Simulation summary

Q: What does LAK on r2SCAN geometries give for a Ga atom (neighbours O at 1.79, 1.85 and 1.89 Å; H at 1.61 Å; nearest metal Ga at 2.99 Å; 1.61 Å from the defect) at an O vacancy holding one H (charge +1; as H on metal; the missing O was bonded to 1 In, 1 Ga and 2 Zn; nearest metals Ga at 1.9 Å, Zn at 2.3 Å, Zn at 2.4 Å, In at 2.5 Å and Zn at 3.2 Å) in amorphous InGaZnO4 (remark: such values missed their lab check; a learned potential made the glass)?
A: The ⁷¹Ga quadrupolar coupling constant C_Q is -15.6 MHz and the electric field gradient asymmetry parameter is 0.77.

Q: What does rev-vdW-DF2 give for tantalum dihydride (Fm3̄m)?
A: The nearest-neighbor H-H distance is 2.261 Å, the shortest H-Ta interatomic distance is 1.958 Å and the nearest-neighbor Ta-Ta distance is 3.197 Å.

Task: estimate the rev-vdW-DF2 result for CH2NH adsorbed on Si-terminated TiSi(210) (axes b < c < a).
Answer: d_min(C–Ti), adsorbate C to surface Ti 2.28 Å, d_min(H–Ti), adsorbate H to surface Ti 2.12 Å, d_min(N–Si), adsorbate N to surface Si 1.86 Å, d_min(N–Ti), adsorbate N to surface Ti 2.12 Å, longest C–H bond in the adsorbed species 1.13 Å and C–N bond length in the adsorbate 1.43 Å

Q: What does r2SCAN + Boltzmann transport with a constant mean free path give for BaAu₂Sb₂ (P2₁/m) (r2SCAN-relaxed structure, b < a < c) (remark: not checked against measurements; without dispersion, so weakly bound layers or chains may lie too far apart)?
A: The Δρ_⊥/ρ_0 (orbital, averaged over three axes, Bλ = 100 T·nm) is 3.4 %, the Δρ_⊥/ρ_0 (orbital, averaged over three axes, Bλ = 1000 T·nm) is 79 %, the ordinary (orbital) longitudinal magnetoresistance averaged over three axes at a field–mean-free-path product of 100 T nm is 1.3 % and the ordinary (orbital) longitudinal magnetoresistance averaged over three axes at a field–mean-free-path product of 1000 T nm is 24 %.

Q: What does r2SCAN on r2SCAN+rVV10 geometries give for a surface Ru atom (bonded to H and 9 Ru; 1.2 Å below the adsorbate-free surface's top heavy atom) beside intact adsorbed trimethyl(pyrrolidino)silane on Ru(0001), with a quarter layer of O in hcp hollows (2×2) (coverage 0.99 per nm²)?
A: The Bader charge on Ru in the ground state is 0.00 e and the Bader charge on Ru in the core-hole state, including the charge of the hole is -0.29 e.

Task: estimate the B2GP-PLYP-D3(BJ)//ωB97X-D3(BJ) result for the gas-phase ion-pair formation e⁻ + ZnMe(NSi2H6) → ZnMe⁺ + NSi2H6⁻ + e⁻ (remark: not checked against measurements).
Answer: thermochemical threshold at 0 K 8.46 eV

Q: What does harmonic transition-state theory on r2SCAN+rVV10//rev-vdW-DF2 give for the SiH₄* + Br* -> SiH₃* + HBr* step on the Si-terminated NbSi₂(101̄2) slab (remark: the same calculation in rev-vdW-DF2 missed its lab check on barriers; the surface itself rearranges; a lower path, on which other bonds change too, may exist; only an estimate, as no saddle converged)?
A: The log10 of the forward rate constant in s⁻¹ at 200 °C, per site at unit coverages is -5.7, the log10 of the forward rate constant in s⁻¹ at 300 °C, per site at unit coverages is -2.3, the log10 of the forward rate constant in s⁻¹ at 400 °C, per site at unit coverages is 0.1 and the log10(k_rev/s⁻¹) at 300 °C, per site at unit coverages is 7.9.

Q: What does binary-encounter-Bethe (BEB) theory on Hartree-Fock orbitals with an ωB97M-V threshold give for gaseous SnH2(PH3) (name: dihydrido(phosphine)tin) (remark: not checked against measurements)?
A: The total electron-impact ionization cross section at 70 eV is 10.2 Å², the total electron-impact ionization cross section at 100 eV is 9.27 Å², the total electron-impact ionization cross section at 200 eV is 6.63 Å², the total electron-impact ionization cross section at 500 eV is 3.60 Å² and the total electron-impact ionization cross section at 1000 eV is 2.11 Å².

Q: What does ωB97M-V//ωB97X-D3(BJ) give for the reaction WF₂(OH)⁺(g) → WF₂(g) + OH⁺(g) (remark: not checked against measurements; a ground state's spin is unsure; spin-contaminated)?
A: The energy change on dissociation at 0 K is 9.57 eV.

Q: What does r2SCAN give for an isolated [100] wire in vacuum, 1 nm in diameter, of iridium (Fm3̄m) (21 atoms per unit cell)?
A: The N(E_F) is 0.737 states/(eV atom).

Task: estimate the LAK on r2SCAN geometries result for an O atom (bonded to 3 In and 1 Zn; 3.36 Å from the defect) at interstitial H (charge -1; as H on metal; nearest metals In at 1.8 Å, In at 2.0 Å, Ga at 3.2 Å, In at 3.3 Å and Zn at 3.5 Å) in In-Ga-Zn oxide (amorphous, 10:1:1 metal atomic ratio) (remark: such values missed their lab check; a learned potential made the glass; usually not the lowest form at this charge).
Answer: C_Q(¹⁷O) 1.51 MHz

Q: What does PBEsol + transition-state theory with r2SCAN vibrations give for the Hf vacancy on the Hf/Si-terminated (110) surface of FeB-type HfSi (unreconstructed surface) (remark: the same calculation in r2SCAN missed its lab check on pure metals' adatoms; a lower path may exist; another, rearranged cut of this plane is lower; this ideal face wouldn't be stable in equilibrium)?
A: The log₁₀(D_⊥ / cm² s⁻¹) of the defect at 300 °C, perpendicular to [001] is -39.3.